Calculated properties

We ran r2SCAN meta-GGA on intergranular diffusion of Ga along the Σ5 (210)[001] symmetrical tilt boundary in fcc Rh (remark: this method missed its lab check) and found that its Ga–V pair migration energy along [001] (Rh sites) is 1.17 eV, its Ga–V pair migration energy along [1$\bar{2}$0] (Rh sites) is 1.45 eV, its Ga interstitial/interstitialcy migration energy, [001] direction is 1.17 eV and its Ga interstitial/interstitialcy migration energy, [1$\bar{2}$0] direction is 1.72 eV.